[MACE-MPA-0 (machine-learned potential)] HfAgAu7 (space group Fmm2): θD^el = 148.8 K
[PBEsol] triclinic Al2HgSe2Te2 (space group P1): θD^el = 195.5 K
[PBEsol] trigonal AsBaTl (space group P3m1): θD^el = 159.2 K
[r²SCAN] orthorhombic Ir5V3 (space group Amm2): θD^el = 435.4 K
[PBEsol] orthorhombic ordered CdS0.6Te0.4 (space group Imm2): θD^el = 190.1 K
[PET-OMat-S (machine-learned potential)] orthorhombic Al3Rh (space group Pnma): θD^el = 410.4 K
[r²SCAN] cubic CoMnRuSn (space group F-43m): θD^el = 400.7 K
[PBEsol] monoclinic Au2ScSrZn2 (space group C2/m): θD^el = 181.6 K